{"formula": "defect chalcopyrite CdGa2Se4", "sg": "I-4", "xc": "r²SCANh", "formation enthalpy [eV per atom]": -0.79}